At the ωB97M-V//ωB97X-D3(BJ) level, the gas-phase dissociative ionization e⁻ + GeH2(GeH3) → GeH2⁺ (as loosely held pieces) + GeH3 + 2 e⁻ (remark: not checked against measurements) shows a thermochemical threshold energy at 0 K of 10.54 eV.

At the B2GP-PLYP-D3(BJ)//ωB97X-D3(BJ) level, the electron-impact fragmentation of TiCl₄(OH₂) gas into the anion TiCl₄⁻ and the cation H₂O⁺ (remark: not checked against measurements) shows a thermochemical threshold energy at 0 K of 10.12 eV.

At the r2SCAN-D4//ωB97X-D3(BJ) level, dissociative ionization of gaseous (CF₃)₂CHOH into (CF₃)₂COH + H⁺ + 2 e⁻ by electron impact (parent molecule: hexafluoroisopropanol) shows a thermochemical threshold energy at 0 K of 17.42 eV.

At the B2GP-PLYP-D3(BJ)//ωB97X-D3(BJ) level, the gas-phase dissociative electron attachment e⁻ + Ir(Me-amd) → Ir + Me-amd⁻ (Me-amd: N,N'-dimethylacetamidinato) (remark: not checked against measurements; includes a large, rough spin-orbit shift) shows a thermochemical threshold energy at 0 K of 1.51 eV.

At the ωB97M-V//ωB97X-D3(BJ) level, the Cl⁻ + B(OH₂)⁺ ion-pair channel of gas-phase BCl(OH₂) under electron impact (remark: not checked against measurements) shows a thermochemical threshold energy at 0 K of 7.73 eV.

At the CCSD(T)//ωB97X-D3(BJ) level, dissociative electron attachment to gas-phase SiH₂Cl yielding SiH₂⁻ + Cl (remark: not checked against measurements) shows a thermochemical threshold energy at 0 K of 2.56 eV.

At the PBE0-D3(BJ)//ωB97X-D3(BJ) level, the gas-phase dissociative ionization e⁻ + SiPhCl3 → SiCl3⁺ + Ph + 2 e⁻ (remark: not checked against measurements) shows a thermochemical threshold energy at 0 K of 12.17 eV.

At the PBE0-D3(BJ)//ωB97X-D3(BJ) level, the gas-phase dissociative electron attachment e⁻ + TaH2Cl2 → TaHCl2⁻ + H (remark: not checked against measurements; a ground state's spin is unsure) shows a thermochemical threshold energy at 0 K of 1.74 eV.

At the PBE0-D3(BJ)//ωB97X-D3(BJ) level, the gas-phase dissociative ionization e⁻ + HfCl2(OMe)2 → HfCl2(OMe)⁺ + OCH3 + 2 e⁻ (remark: not checked against measurements) shows a thermochemical threshold energy at 0 K of 12.17 eV.

According to B2GP-PLYP-D3(BJ)//ωB97X-D3(BJ), the gas-phase dissociative ionization e⁻ + Cu(hfac)(vtms) → Cu(hfac) + SiMe3(vinyl)⁺ + 2 e⁻ (hfac: hexafluoroacetylacetonato, vtms: vinyltrimethylsilane) (remark: not checked against measurements) has a thermochemical threshold energy at 0 K of 11.13 eV.

At the ωB97M-V//ωB97X-D3(BJ) level, the gas-phase dissociative electron attachment e⁻ + SnMe3(NHtBu) → SnMe2(NHtBu)⁻ + CH3 (remark: not checked against measurements) shows a thermochemical threshold energy at 0 K of 1.17 eV.

According to B2GP-PLYP-D3(BJ)//ωB97X-D3(BJ), the gas-phase dissociative ionization e⁻ + SiHF2I → SiHF2 + I⁺ + 2 e⁻ (remark: not checked against measurements) has a thermochemical threshold energy at 0 K of 13.58 eV.

According to ωB97M-V//ωB97X-D3(BJ), the gas-phase ion-pair formation e⁻ + W(C2H4)(CO)5 → W(CO)5⁻ + C2H4⁺ + e⁻ (remark: not checked against measurements) has a thermochemical threshold energy at 0 K of 9.64 eV.

According to PBE0-D3(BJ)//ωB97X-D3(BJ), the gas-phase dissociative ionization e⁻ + HfCp2H2 → HfCp2H⁺ + H + 2 e⁻ (remark: not checked against measurements) has a thermochemical threshold energy at 0 K of 8.67 eV.

At the r2SCAN-D4//ωB97X-D3(BJ) level, the gas-phase dissociative electron attachment e⁻ + ZrOF → ZrF⁻ + O (remark: not checked against measurements) shows a thermochemical threshold energy at 0 K of 7.02 eV.

At the PBE0-D3(BJ)//ωB97X-D3(BJ) level, the gas-phase DEA reaction S(O)H₂ + e⁻ → S(O)H + H⁻ (remark: not checked against measurements) shows a thermochemical threshold energy at 0 K of 1.71 eV.